First-principles data

Task: estimate the DFT-HSE06 result for AgAu4Ba2Cd2Zn [C222, No. 21].
Answer: ΔH_f -0.47 eV atom⁻¹

Task: estimate the MACE-MPA-0 (machine-learned potential) result for CdSc2Zr2 [I4/mmm, No. 139] (remark: without LO-TO splitting).
Answer: highest Γ-point phonon frequency 169 cm-1

Task: estimate the DFT-r2SCAN result for ZrWSi [Fmmm].
Answer: DOS near E_F (about ±0.2 eV) 0.629 states/eV per atom, direction-averaged Drude plasma frequency 3.609 eV and orientation-averaged ρλ product 15.35 10⁻¹⁶ Ω m²

Task: estimate the TM result for ZrAl2 [P6/mmm].
Answer: mean atomic volume 17.7 Å³/atom